Relaxed structures from a DFT study of HfCp(NMe2)3 adsorbed on bare Ta(110)

They can include metastable forms and reference structures, such as a clean host or a free molecule. Learned potentials proposed many of the starting structures, and made any amorphous part.

A slab (C11H23HfN3Ta64), relaxed in r2SCAN+rVV10 with the first 32 atoms held:
102
Lattice="11.4097 0 0 -3.8032 10.7572 0 0 0 31" pbc="T T F"
Ta 0.951 1.345 5
Ta 3.803 1.345 5
Ta 6.656 1.345 5
Ta 9.508 1.345 5
Ta 0 4.034 5
Ta 2.852 4.034 5
Ta 5.705 4.034 5
Ta 8.557 4.034 5
Ta -0.951 6.723 5
Ta 1.902 6.723 5
Ta 4.754 6.723 5
Ta 7.606 6.723 5
Ta -1.902 9.412 5
Ta 0.951 9.412 5
Ta 3.803 9.412 5
Ta 6.656 9.412 5
Ta 0 0 7.329
Ta 2.852 0 7.329
Ta 5.705 0 7.329
Ta 8.557 0 7.329
Ta -0.951 2.689 7.329
Ta 1.902 2.689 7.329
Ta 4.754 2.689 7.329
Ta 7.606 2.689 7.329
Ta -1.902 5.379 7.329
Ta 0.951 5.379 7.329
Ta 3.803 5.379 7.329
Ta 6.656 5.379 7.329
Ta -2.852 8.068 7.329
Ta 0 8.068 7.329
Ta 2.852 8.068 7.329
Ta 5.705 8.068 7.329
Ta 0.957 1.328 9.647
Ta 3.806 1.333 9.636
Ta 9.504 1.313 9.618
Ta 6.664 1.354 9.636
Ta 2.844 4.013 9.625
Ta 5.694 4.032 9.638
Ta -0.002 4.057 9.617
Ta 1.891 6.723 9.634
Ta 0.964 9.411 9.644
Ta 8.539 4.055 9.655
Ta -0.975 6.73 9.66
Ta 4.749 6.734 9.665
Ta 7.595 6.746 9.687
Ta -1.905 9.402 9.656
Ta 3.836 9.422 9.676
Ta 6.667 9.417 9.667
Ta 3.727 5.343 11.841
Ta 6.601 5.403 11.84
Ta -0.883 10.69 11.834
Ta 5.767 0.043 11.872
Ta 1.923 2.642 11.91
Ta 4.713 2.676 11.895
Ta 7.513 2.731 11.893
Ta -0.953 2.754 11.874
Ta 0.953 5.359 11.89
Ta 9.446 5.39 11.912
Ta 0.044 8.018 11.883
Ta 2.801 8.069 11.858
Ta 0.057 0.019 11.998
Ta 8.664 0.05 12.002
Ta 5.637 8.079 12.058
Ta -2.807 8.105 12.234
C 9.137 2.037 13.663
C 0.082 1.73 13.751
C 10.192 0.916 13.864
C -0.207 3.151 14.013
C 9.777 3.351 13.963
H 8.143 1.887 14.115
H 1.001 1.33 14.189
H 6.116 5.856 14.33
N 5.328 7.829 14.381
H 0.495 3.833 14.481
H 9.255 4.165 14.457
N -2.689 8.161 14.472
Hf 6.854 9.306 14.502
H 4.379 5.96 14.644
H 3.235 8.171 14.647
H 8.033 6.17 14.725
H -1.623 9.989 14.724
C 5.347 6.441 14.844
H 10.058 0.53 14.918
H -0.629 8.537 14.858
H 4.232 9.582 14.931
H -1.66 6.423 15.075
C 4.203 8.494 15.069
C -1.615 8.963 15.098
C 8.747 6.863 15.169
H 5.54 6.372 15.926
H 4.211 8.265 16.143
H 8.53 6.975 16.24
H -1.739 8.98 16.189
H -0.008 1.142 16.424
N 7.028 9.871 16.502
H 6.522 7.89 17.029
C 11.24 0.342 17.149
C 6.82 8.835 17.495
H 0.769 0.209 17.708
H 10.485 0.691 17.871
H 7.732 8.638 18.081
H 6.028 9.108 18.209

A slab (C11H23HfN3Ta64), relaxed in rev-vdW-DF2 with the first 32 atoms held:
102
Lattice="11.4314 0 0 -3.8105 10.7776 0 0 0 31.0589" pbc="T T F"
Ta 0.953 1.348 5.009
Ta 3.81 1.348 5.009
Ta 6.669 1.348 5.009
Ta 9.526 1.348 5.009
Ta 0 4.042 5.009
Ta 2.857 4.042 5.009
Ta 5.716 4.042 5.009
Ta 8.573 4.042 5.009
Ta -0.953 6.736 5.009
Ta 1.906 6.736 5.009
Ta 4.763 6.736 5.009
Ta 7.621 6.736 5.009
Ta -1.906 9.43 5.009
Ta 0.953 9.43 5.009
Ta 3.81 9.43 5.009
Ta 6.669 9.43 5.009
Ta 0 0 7.343
Ta 2.857 0 7.343
Ta 5.716 0 7.343
Ta 8.573 0 7.343
Ta -0.953 2.694 7.343
Ta 1.906 2.694 7.343
Ta 4.763 2.694 7.343
Ta 7.621 2.694 7.343
Ta -1.906 5.389 7.343
Ta 0.953 5.389 7.343
Ta 3.81 5.389 7.343
Ta 6.669 5.389 7.343
Ta -2.857 8.083 7.343
Ta 0 8.083 7.343
Ta 2.857 8.083 7.343
Ta 5.716 8.083 7.343
Ta 2.862 4.016 9.636
Ta 5.72 4.022 9.65
Ta 0.003 4.067 9.623
Ta 1.899 6.741 9.644
Ta 0.949 1.33 9.697
Ta 3.816 1.337 9.655
Ta 6.691 1.335 9.67
Ta 9.53 1.321 9.706
Ta 8.562 4.044 9.678
Ta 4.764 6.732 9.661
Ta -0.975 6.761 9.666
Ta 7.607 6.762 9.689
Ta -1.931 9.428 9.677
Ta 0.954 9.435 9.654
Ta 3.833 9.428 9.661
Ta 6.672 9.431 9.708
Ta 6.62 5.362 11.828
Ta 5.693 0.024 11.881
Ta 1.975 2.669 11.893
Ta 4.771 2.695 11.902
Ta 0.93 5.355 11.885
Ta 3.75 5.356 11.851
Ta 9.477 5.443 11.853
Ta 0.073 8.057 11.896
Ta 2.823 8.104 11.867
Ta -0.964 10.721 11.857
Ta 7.654 2.646 12.023
Ta -0.914 2.829 11.955
Ta 11.397 0.035 12.111
Ta 5.663 7.979 12.065
Ta 4.782 10.744 12.058
Ta -2.823 8.104 12.198
C 8.646 1.391 13.879
C -0.336 1.599 13.923
C 9.079 2.841 13.933
C 9.969 0.568 13.988
C -0.912 2.928 14.176
H 0.624 1.373 14.409
H 8.432 3.582 14.422
H 6.12 5.788 14.442
N 5.273 7.748 14.409
N -2.589 8.028 14.447
H 7.899 1.1 14.635
H 4.351 5.841 14.625
H 8.137 6.026 14.629
Hf 6.927 9.088 14.558
H 3.159 7.983 14.662
H -1.546 9.868 14.74
H -0.437 3.689 14.793
H -1.531 6.226 14.823
H -0.511 8.419 14.781
H 4.087 9.482 14.846
C 5.294 6.36 14.894
H 9.901 0.145 15.041
C 8.913 6.682 15.049
C 4.112 8.403 15.056
C -1.505 8.82 15.072
H 5.396 6.316 15.998
H 8.804 6.719 16.151
H 4.129 8.244 16.152
H -1.588 8.788 16.176
H -0.172 0.878 16.552
N 7.085 9.567 16.59
H 6.785 7.522 17.071
C 11.18 0.044 17.264
C 6.986 8.489 17.56
H -3.106 10.772 17.826
H 10.388 0.301 17.998
H 7.921 8.375 18.147
H 6.166 8.667 18.286

A slab (C11H23HfN3Ta64), relaxed in vdW-DF2 with the first 32 atoms held:
102
Lattice="11.7143 0 0 -3.9048 11.0444 0 0 0 31.8277" pbc="T T F"
Ta 0.976 1.381 5.133
Ta 3.905 1.381 5.133
Ta 6.834 1.381 5.133
Ta 9.762 1.381 5.133
Ta 0 4.142 5.133
Ta 2.928 4.142 5.133
Ta 5.857 4.142 5.133
Ta 8.786 4.142 5.133
Ta -0.976 6.902 5.133
Ta 1.953 6.902 5.133
Ta 4.881 6.902 5.133
Ta 7.809 6.902 5.133
Ta -1.953 9.663 5.133
Ta 0.976 9.663 5.133
Ta 3.905 9.663 5.133
Ta 6.834 9.663 5.133
Ta 0 0 7.525
Ta 2.928 0 7.525
Ta 5.857 0 7.525
Ta 8.786 0 7.525
Ta -0.976 2.761 7.525
Ta 1.953 2.761 7.525
Ta 4.881 2.761 7.525
Ta 7.809 2.761 7.525
Ta -1.953 5.523 7.525
Ta 0.976 5.523 7.525
Ta 3.905 5.523 7.525
Ta 6.834 5.523 7.525
Ta -2.928 8.283 7.525
Ta 0 8.283 7.525
Ta 2.928 8.283 7.525
Ta 5.857 8.283 7.525
Ta 3.891 9.652 9.838
Ta 0.969 1.371 9.933
Ta 3.907 1.384 9.905
Ta 6.843 1.387 9.915
Ta 0.005 4.144 9.874
Ta 2.945 4.139 9.887
Ta 5.878 4.137 9.9
Ta 8.784 4.142 9.942
Ta -0.991 6.908 9.904
Ta 1.949 6.899 9.902
Ta 4.891 6.896 9.891
Ta 7.81 6.898 9.925
Ta -1.966 9.669 9.892
Ta 0.963 9.668 9.886
Ta 6.822 9.667 9.909
Ta 9.763 1.386 9.974
Ta 5.778 0.017 12.176
Ta 2.042 2.741 12.16
Ta 4.923 2.814 12.193
Ta 0.947 5.461 12.165
Ta 3.875 5.545 12.173
Ta 6.796 5.516 12.247
Ta 9.689 5.626 12.234
Ta 5.889 8.237 12.167
Ta -2.896 8.317 12.243
Ta 0.022 8.27 12.191
Ta 2.944 8.324 12.165
Ta -0.983 10.983 12.166
Ta 4.808 10.956 12.227
Ta 7.844 2.716 12.322
Ta 7.734 11.041 12.309
Ta -0.873 2.89 12.355
C 9.989 0.341 14.203
C 8.739 1.247 14.214
C 11.166 1.263 14.387
C 9.256 2.645 14.403
C 10.677 2.6 14.648
H 0.373 0.931 14.856
H 7.939 0.936 14.883
H 8.659 3.417 14.871
H 6.042 10.523 14.863
H -0.476 3.37 15.15
H -0.09 6.741 15.289
Hf 8.46 6.849 15.266
H 4.57 6.535 15.442
H 5.609 7.946 15.545
H -0.929 8.812 15.564
H 5.438 4.325 15.678
N 6.617 6.088 15.835
H -1.658 10.387 15.833
H 0.306 5.177 15.993
C 5.429 6.959 15.977
H 7.12 4.037 16.121
C -0.305 6.082 16.13
N -2.994 8.746 16.087
N -1.743 5.752 16.194
C -1.648 9.346 16.186
C 6.279 4.716 16.264
H 7.746 10.564 16.63
H 6.771 9.106 16.869
C 7.781 9.508 16.929
H 5.153 7.083 17.034
H 0.034 6.571 17.056
H 10.231 3.886 17.211
H -1.286 9.343 17.225
H 5.996 4.695 17.327
C 9.721 4.851 17.339
H 8.657 4.654 17.467
H 8.093 9.479 17.984
H -1.625 5.299 18.273
